First-principles data

[HSE06//r2SCAN+rVV10] HCl-dosed SiO2 (0001) surface (α-quartz, initially 9.7 geminal Si-OH per nm²) after adsorption of 4.2 HCl per nm², removal of one surface atom as H2O(g), 1.44 nm² slab cell (remark: not checked against measurements; an upper bound): removal energy of the most easily removed site found, with surface species providing any ligands = 0.86 eV
[ωB97X-D3(BJ)] gaseous SiH3(OAc)⁺, doublet, in loosely held pieces, cation of: (acetato)silane: q_Hirshfeld(Si) = 0.60 e, Hirshfeld spin population on the Si atom = 0.16
[scalar-relativistic MP2] single gas-phase pair of neutral Mn and Fe atoms, lowest state found, E(AB) − E(A) − E(B) (remark: not checked against measurements): energy relative to the separated atoms at R = 0.6 Å = 547.3 eV, energy relative to the separated atoms at R = 0.7 Å = 292.9 eV, energy relative to the separated atoms at R = 0.8 Å = 164.4 eV, energy relative to the separated atoms at R = 0.9 Å = 92.71 eV, energy relative to the separated atoms at R = 1.8 Å = 2.488 eV, energy relative to the separated atoms at R = 2 Å = 0.834 eV
[rev-vdW-DF2] *Si(CH3)(OC(CF3)(CHC(CF3)(O))) → *SiOC(CF3)(CHC(CF3)(O)) + *CH3 step on copper (111): dTS(C-Si), breaking bond = 2.68 Å, magnitude of the imaginary frequency at the transition state in the rigid-slab approximation = 163 cm⁻¹, net atomic Bader charges summed over the adsorbate in the transition state = -0.61 e, zero-point energy correction to the forward activation energy = -0.03 eV
[DD-PBE0 on HSE06 geometries] alpha-Al2O3 in R-3c, vacancy–C defect pair (V(O)–C(Al)), charge 0, spin 1/2, about C1 symmetry, nucleus: O with 4 Al at 1.80 to 2.03 Å, 2.41 Å from the atom with the most spin (remark: this charge is never the stable one): ¹⁷O A_iso = -17.0 MHz, uniaxial hyperfine constant b of the oxygen-17 nucleus (A∥ = a + 2b) = -6.33 MHz, ¹⁷O quadrupole coupling constant = 2.74 MHz, integrated spin magnetization in the atom's Voronoi volume = 0.038 electrons
[ωB97M-V/C-PCM//B3LYP-D4] aqueous reaction in which water, with the aid of HF, breaks the Si-Br bond on post-halogen-etch silicon (modeled as the cluster SiH(SiH3)2-Br), associative pathway, 3 additional explicit waters, etchant concentration 1 mol/L (remark: this method missed its lab check; rough, as its top isn't a saddle): overall free-energy barrier ΔG‡ (25 °C, largest climb from the reactants or any earlier minimum) = 32.5 kJ/mol, per-bond log10 TST rate (rate in s⁻¹) for 1 M etchant at T = 25 °C = 7.1
[transition-state theory on RPBE] single Cr atom adsorbed on Co(0001) (remark: the same calculation in r2SCAN+rVV10 missed its lab check on barriers; functionals disagree on its spin; only a scale, as the barrier is under 3 kT): single-path hopping rate in the most favorable direction at 100 °C = 1.3e+11 s⁻¹, single-path hopping rate in the most favorable direction at 250 °C = 2.8e+11 s⁻¹, single-path hopping rate in the most favorable direction at 400 °C = 4.4e+11 s⁻¹
[r2SCAN+rVV10] hydroxylated m-HfO2(-111) with 2.3 terminal OH, 2.3 bridging OH and 2.3 H2O per nm², surface Hf atom (bonded to 7 O; 2.6 Å below the surface's top heavy atom; one of 9 alike): shortest Hf–O bond = 2.02 Å, longest Hf–O bond = 2.22 Å